First-principles data

ferroelectric LiNbO$_3$(11$\bar{2}$0) (R3c), 5.2 Å thick film by PET-OMAD-S+D3(BJ) (machine-learned potential) => surface energy σ 1.34 J m⁻²
β-Ga$_2$O$_3$(100) (C2/m), 11.9 Å thick film by PBEsol => surface energy σ 0.59 J m⁻²
Ru$_2$Pt$_2$NiAl$_5$(110) (P4mm), 4.4 Å thick film by PBE => surface energy σ 1.68 J m⁻²
AlN(110) (Fm$\bar{3}$m), 21.5 Å thick film by r²SCAN => surface energy σ 3.55 J m⁻²
InGa$_2$N$_3$(100) (Cmc2$_1$), 9.9 Å thick film by PET-OMAD-S (machine-learned potential) => surface energy σ 1.70 J m⁻²
NbAs$_2$(100) (C2/m), 12.3 Å thick film by PBE => surface energy σ 1.42 J m⁻²
SrN2 (I4/mmm), (100) surface, 13.5 Å film by LDA => surface energy σ 0.97 J m⁻²
NbAs(110) (I4$_1$md), 4.8 Å thick film by PBE (remark: doubtful: it includes the strain energy of another functional's geometry) => surface energy σ 1.47 J m⁻²
Ga$_2$NP(100) (Pmn2$_1$), 7.0 Å thick film by PBEsol => surface energy σ 0.59 J m⁻²
TaWN$_2$(100) (Imm2), 5.8 Å thick film by PET-MAD-S 1.6 (machine-learned potential) => surface energy σ 2.42 J m⁻²
PbSnSTe (R3m), (11-20) surface, 8.8 Å film by PBE => surface energy σ 0.17 J m⁻²
NbH(001) (I4/mmm), 7.9 Å thick film by LDA (remark: doubtful: it includes the strain energy of another functional's geometry) => surface energy σ 2.88 J m⁻²
Ta3Cu (Pm-3m), (111) surface, 4.6 Å film by PW91 (remark: doubtful: it includes the strain energy of another functional's geometry) => surface energy σ 2.43 J m⁻²
GaAl2N3 (Imm2), (010) surface, 14.1 Å film by PBEsol => surface energy σ 2.43 J m⁻²
SnSe$_2$(110) (I$\bar{4}$2d), 13.4 Å thick film by r²SCAN => surface energy σ 0.51 J m⁻²
W3Mo2 (C2/m), (100) surface, 6.4 Å film by revPBE (remark: doubtful: it includes the strain energy of another functional's geometry) => surface energy σ 3.35 J m⁻²